formula & case & functional & remark & result \\
\hline
amorphous indium gallium oxide with an atomic In:Ga ratio of 1:5 & Ga atom (bonded to 4 O; 3.12 Å from the defect) at interstitial H (charge -1; as H on metal; nearest metals Ga at 1.6 Å, Ga at 2.1 Å, In at 2.9 Å, Ga at 3.0 Å and Ga at 3.0 Å) & LAK on r2SCAN geometries & such values missed their lab check; a learned potential made the glass; usually not the lowest form at this charge & quadrupole coupling C_Q of ⁷¹Ga 14.4 MHz \\
amorphous InGaZnO4 cooled from the melt at 3 K/ps & Ga atom (with a share of the trapped electrons; neighbours O at 1.86, 1.91 and 1.95 Å; nearest metal Ga at 2.35 Å; 1.95 Å from the defect) at an O vacancy holding one H (charge -1; as H on metal; the missing O was bonded to 3 Ga; nearest metals Ga at 1.7 Å, Ga at 2.0 Å, Ga at 2.2 Å, Ga at 3.0 Å and Zn at 3.3 Å) & LAK on r2SCAN geometries & such values missed their lab check; a learned potential made the glass; metals trap two of the electrons, and in HSE06 such forms are almost never as stable as charge +1 & quadrupole coupling C_Q of ⁷¹Ga -36.2 MHz; field-gradient asymmetry η 0.34 \\
amorphous gallium zinc oxide with an atomic Ga:Zn ratio of 2:1 & Ga atom (bonded to 4 O at 1.83 to 1.88 Å), undefected host, quenched structure no. 6 & r2SCAN with semicore states & such values missed their lab check; a learned potential made the glass & quadrupole coupling C_Q of ⁷¹Ga -23.4 MHz \\
amorphous gallium zinc oxide with an atomic Ga:Zn ratio of 5:1 & Ga atom (bonded to 5 O; 3.39 Å from the defect) at an O vacancy with one H 2.1 Å away (charge -1; as H on metal; the missing O was bonded to 3 Ga; the metals nearest to the vacant site are Ga at 1.5 Å, Ga at 1.6 Å, Ga at 2.1 Å, Ga at 3.2 Å and Zn at 3.3 Å) & HSE06 on r2SCAN geometries & such values missed their lab check; a learned potential made the glass; metals trap two of the electrons & quadrupole coupling C_Q of ⁷¹Ga 27.3 MHz \\
amorphous In-Ga-Zn-O (In:Ga:Zn = 1:4:1) & Ga atom (bonded to 4 O; 3.33 Å from the defect) at an O vacancy holding one H (charge +1; as H on metal; the missing O was bonded to 1 In, 2 Ga and 1 Zn; nearest metals Ga at 1.8 Å, Zn at 2.1 Å, Ga at 2.3 Å, In at 2.4 Å and Ga at 3.5 Å) & HSE06 on r2SCAN geometries & such values missed their lab check; a learned potential made the glass & quadrupole coupling C_Q of ⁷¹Ga 14.8 MHz \\
amorphous indium gallium oxide with an atomic In:Ga ratio of 1:1 & Ga atom (with a share of the trapped electrons; neighbours O at 1.90, 1.92 and 1.94 Å; nearest metal In at 2.65 Å; 1.74 Å from the defect) at an O vacancy with one H 3.2 Å away (charge -1; as H on metal; the missing O was bonded to 1 In and 2 Ga; the metals nearest to the vacant site are In at 1.7 Å, Ga at 1.7 Å, Ga at 2.2 Å, Ga at 2.6 Å and Ga at 3.5 Å) & DFT-r2SCAN & such values missed their lab check; a learned potential made the glass; metals trap two of the electrons, and in HSE06 such forms are almost never as stable as charge +1; includes a lasting rearrangement of the glass & quadrupole coupling C_Q of ⁷¹Ga -24.8 MHz; field-gradient asymmetry η 0.54 \\
amorphous indium gallium oxide with an atomic In:Ga ratio of 1:2 & Ga atom (bonded to 4 O; to 5 O without the defect; 2.33 Å from the defect) at an O vacancy with two H 3.5 and 4.1 Å away (charge 0; as two H on metals; the missing O was bonded to 1 In and 2 Ga; the metals nearest to the vacant site are Ga at 2.0 Å, In at 2.0 Å, Ga at 2.3 Å, In at 3.0 Å and In at 3.5 Å) & LAK on r2SCAN geometries & such values missed their lab check; a learned potential made the glass & quadrupole coupling C_Q of ⁷¹Ga 27.2 MHz \\
amorphous Ga2O3 (a-Ga2O3) & Ga atom (bonded to 4 O at 1.83 to 1.88 Å), undefected host, quenched structure no. 7 & LAK on r2SCAN geometries & such values missed their lab check; a learned potential made the glass & quadrupole coupling C_Q of ⁷¹Ga 6.8 MHz \\
amorphous gallium zinc oxide with an atomic Ga:Zn ratio of 1:1 & Ga atom (bonded to 5 O at 1.90 to 2.05 Å), undefected host, quenched structure no. 4 & LAK on r2SCAN geometries & such values missed their lab check; a learned potential made the glass & quadrupole coupling C_Q of ⁷¹Ga 9.8 MHz \\
amorphous In-Ga-Zn-O (In:Ga:Zn = 1:3:2) & Ga atom (neighbours O at 1.81, 1.85, 1.87 and 1.88 Å; nearest metal Ga at 2.79 Å; 3.96 Å from the defect) at an O vacancy (charge +2; the missing O was bonded to 1 In and 2 Ga; nearest metals In at 2.2 Å, Ga at 2.4 Å, Ga at 2.8 Å, Ga at 2.9 Å and Zn at 3.0 Å) & LAK on r2SCAN geometries & such values missed their lab check; a learned potential made the glass & quadrupole coupling C_Q of ⁷¹Ga -22.6 MHz; field-gradient asymmetry η 0.26 \\
amorphous In-Ga-Zn-O (In:Ga:Zn = 1:1:2) & Ga atom (bonded to 4 O and 1 H; to 4 O without the defect; 1.76 Å from the defect) at interstitial H (charge -1; as H on metal; nearest metals Zn at 1.6 Å, Ga at 1.8 Å, Zn at 2.9 Å, Ga at 3.0 Å and Ga at 3.3 Å) & LAK on r2SCAN geometries & such values missed their lab check; a learned potential made the glass; usually not the lowest form at this charge; includes a lasting rearrangement of the glass & quadrupole coupling C_Q of ⁷¹Ga -10.9 MHz \\
amorphous In-Ga-Zn-O (In:Ga:Zn = 1:2:1) & Ga atom (bonded to 4 O; 3.50 Å from the defect) at an O vacancy holding one H (charge -1; as H on metal; the missing O was bonded to 1 In, 1 Ga and 1 Zn; nearest metals In at 1.6 Å, Zn at 1.9 Å, Ga at 2.1 Å, Ga at 3.1 Å and Ga at 3.3 Å) & HSE06 on r2SCAN geometries & such values missed their lab check; a learned potential made the glass; it may ionize in a larger cell; metals trap two of the electrons, and in HSE06 such forms are almost never as stable as charge +1; includes a lasting rearrangement of the glass; the sign means little, as η is near 1 & quadrupole coupling C_Q of ⁷¹Ga 14.2 MHz \\
amorphous In-Ga-Zn-O (In:Ga:Zn = 2:3:1) & Ga atom (bonded to 5 O; 3.27 Å from the defect) at interstitial H (charge -1; as H on metal; nearest metals Ga at 1.9 Å, In at 1.9 Å, Ga at 3.0 Å, Ga at 3.2 Å and Ga at 3.3 Å) & LAK on r2SCAN geometries & such values missed their lab check; a learned potential made the glass; usually not the lowest form at this charge & quadrupole coupling C_Q of ⁷¹Ga 8.8 MHz \\